DFT results

ScRhCu2 (I4/mmm)
functional: r²SCAN
in-plane ρ0 × λ (⊥ c): 22.19 10⁻¹⁶ Ω m²
ρλ along the c-axis: 14.78 10⁻¹⁶ Ω m²